[r2SCAN shifted to the HSE06 gap] tetragonal BaCu2CdF8 [I422]: refractive index at long wavelengths = 1.53, electronic permittivity = 2.33, refractive index at 589 nm = 1.54, birefringence at long wavelengths = 0.019, birefringence at 589 nm = 0.021, Abbe number = 72